Computed values

## Ca3Nb2O8 in C2/m
r2SCAN results
formation energy: -3.2 eV per atom